Computed values

Crystal & Symmetry & Method & Film k at 633 nm & n_film(633 nm) \\
\hline
rutile TiO2 & P42/mnm & r2SCAN with the gap of HSE06, with independent particles & 0.00 & 2.55 \\
tetragonal TiZn2O4 & - & r2SCAN with the gap of HSE06, with independent particles & 0.00 & 2.15 \\
Cu2Ta4O11 & C2/c & r2SCAN with the gap of HSE06, with independent particles & 0.00 & 2.36 \\
HgCd2Te3 & Cc & r2SCAN+rVV10 with the gap of HSE06, with independent particles & 0.35 & 3.21 \\